First-principles data

Q: What does DFT (r2SCAN) give for an Al2Ir2La(100) slab (#129) (10.7 Å thick film)?
A: The avg. NN distance r_NN is 2.589 angstrom, the slab thickness between the outermost nuclei is 9.014 angstrom and the shortest interatomic contact is 2.412 angstrom.

Task: estimate the DFT (r2SCAN) result for a MoW3(100) slab (#139) (11.1 Å thick film).
Answer: avg. NN distance r_NN 2.682 angstrom, slab thickness between the outermost nuclei 8.810 angstrom and shortest interatomic contact 2.659 angstrom

Task: estimate the DFT (r2SCAN) result for a Mo3Nb2(100) slab (#12) (6.5 Å thick film).
Answer: avg. NN distance r_NN 2.623 angstrom, slab thickness between the outermost nuclei 4.910 angstrom and shortest interatomic contact 2.600 angstrom

Q: What does DFT (r2SCAN) give for the (10-11) surface of La2Pd6Sn (P-3m1) (11.6 Å film)?
A: The avg. NN distance r_NN is 2.709 angstrom, the slab thickness between the outermost nuclei is 10.70 angstrom and the shortest interatomic contact is 2.600 angstrom.

Task: estimate the DFT (PBEsol) result for a VTi2O4(100) slab (#43) (9.5 Å thick film).
Answer: avg. NN distance r_NN 1.945 angstrom, slab thickness between the outermost nuclei 8.531 angstrom and shortest interatomic contact 1.853 angstrom

Task: estimate the hybrid DFT (HSE06) result for a Li4OBr2(100) slab (#139) (5.8 Å thick film).
Answer: avg. NN distance r_NN 2.142 angstrom, slab thickness between the outermost nuclei 4.037 angstrom and shortest interatomic contact 1.853 angstrom

Task: estimate the hybrid DFT (HSE06) result for the (100) surface of Mg2CdZn2Se5 (I-4m2) (8.2 Å film).
Answer: avg. NN distance r_NN 2.477 angstrom, slab thickness between the outermost nuclei 6.613 angstrom and shortest interatomic contact 2.418 angstrom

Q: What does DFT (r2SCAN) give for an Au4Si(100) slab (#20) (11.7 Å thick film)?
A: The avg. NN distance r_NN is 2.424 angstrom, the slab thickness between the outermost nuclei is 11.24 angstrom and the shortest interatomic contact is 2.365 angstrom.

Task: estimate the DFT (r2SCAN) result for a SnIrSe(010) slab (#14) (9.5 Å thick film).
Answer: avg. NN distance r_NN 2.477 angstrom, slab thickness between the outermost nuclei 8.242 angstrom and shortest interatomic contact 2.353 angstrom

Task: estimate the DFT (r2SCAN) result for a Cu2Hf(11-20) slab (#191) (6.3 Å thick film).
Answer: avg. NN distance r_NN 2.550 angstrom, slab thickness between the outermost nuclei 4.293 angstrom and shortest interatomic contact 2.451 angstrom

Q: What does DFT (PBEsol) give for a Ni2Sc3Mg2(110) slab (#65) (3.6 Å thick film)?
A: The avg. NN distance r_NN is 2.588 angstrom, the slab thickness between the outermost nuclei is 2.917 angstrom and the shortest interatomic contact is 2.444 angstrom.

Task: estimate the DFT (r2SCAN) result for a RuAg(11-20) slab (#166) (5.4 Å thick film).
Answer: avg. NN distance r_NN 2.595 angstrom, slab thickness between the outermost nuclei 4.352 angstrom and shortest interatomic contact 2.474 angstrom

Q: What does DFT (r2SCAN) give for a ZnTi4GeC2(11-20) slab (#187) (4.6 Å thick film)?
A: The avg. NN distance r_NN is 2.167 angstrom, the slab thickness between the outermost nuclei is 2.955 angstrom and the shortest interatomic contact is 1.987 angstrom.

Q: What does DFT (r2SCAN) give for a La3B2N4(100) slab (#71) (3.6 Å thick film)?
A: The avg. NN distance r_NN is 1.781 angstrom, the slab thickness between the outermost nuclei is 3.329 angstrom and the shortest interatomic contact is 1.473 angstrom.

Q: What does DFT (r2SCAN) give for the (110) surface of pyrite-type GeN2 (Pa-3) (5.0 Å film)?
A: The avg. NN distance r_NN is 1.544 angstrom, the slab thickness between the outermost nuclei is 4.665 angstrom and the shortest interatomic contact is 1.250 angstrom.

Task: estimate the DFT (r2SCAN) result for a Ni2Ir(001) slab (#139) (5.1 Å thick film).
Answer: avg. NN distance r_NN 2.503 angstrom, slab thickness between the outermost nuclei 3.351 angstrom and shortest interatomic contact 2.503 angstrom

Task: estimate the DFT (r2SCAN) result for a VAgK2Se4(100) slab (#70) (4.4 Å thick film).
Answer: avg. NN distance r_NN 2.629 angstrom, slab thickness between the outermost nuclei 4.584 angstrom and shortest interatomic contact 2.291 angstrom

Q: What does DFT (r2SCAN) give for the (100) surface of SrPd2InSi (P4/nmm) (6.5 Å film)?
A: The avg. NN distance r_NN is 2.636 angstrom, the slab thickness between the outermost nuclei is 4.528 angstrom and the shortest interatomic contact is 2.361 angstrom.

Q: What does DFT (PBEsol) give for a USbSe(100) slab (#129) (4.1 Å thick film)?
A: The avg. NN distance r_NN is 2.832 angstrom, the slab thickness between the outermost nuclei is 3.406 angstrom and the shortest interatomic contact is 2.778 angstrom.

Task: estimate the DFT (r2SCAN) result for an Y5CaSe6(010) slab (#12) (6.0 Å thick film).
Answer: avg. NN distance r_NN 2.827 angstrom, slab thickness between the outermost nuclei 4.246 angstrom and shortest interatomic contact 2.757 angstrom

Q: What does DFT (r2SCAN) give for a Nb5Ta3(110) slab (#123) (9.3 Å thick film)?
A: The avg. NN distance r_NN is 2.758 angstrom, the slab thickness between the outermost nuclei is 6.886 angstrom and the shortest interatomic contact is 2.720 angstrom.

Q: What does hybrid DFT (HSE06) give for an Ag2MgSiS4(100) slab (#121) (11.0 Å thick film)?
A: The avg. NN distance r_NN is 2.230 angstrom, the slab thickness between the outermost nuclei is 11.22 angstrom and the shortest interatomic contact is 2.064 angstrom.

Q: What does DFT (r2SCAN) give for the (101) surface of YSc2Ir3 (P4/mmm) (12.3 Å film)?
A: The avg. NN distance r_NN is 2.727 angstrom, the slab thickness between the outermost nuclei is 11.14 angstrom and the shortest interatomic contact is 2.590 angstrom.

Task: estimate the DFT (PBEsol) result for a FeZrSb(11-20) slab (#186) (4.3 Å thick film).
Answer: avg. NN distance r_NN 2.633 angstrom, slab thickness between the outermost nuclei 2.979 angstrom and shortest interatomic contact 2.593 angstrom